1. LiPtAl2 in Fm-3m, (331) surface: DFT-r2SCAN surface energy 1.30 J/m²
2. Mg₅GdSb₄ in P-3m1: DFT-r2SCAN magnetic moment 0.74 μB per atom
3. ordered Mg₀.₅Cd₀.₅O in R-3m: DFT-r2SCAN magnetic moment 0.00 μB per atom
4. Cr₃NaO₈ in C2/m: r2SCAN+U calculated least direct gap 2.00 eV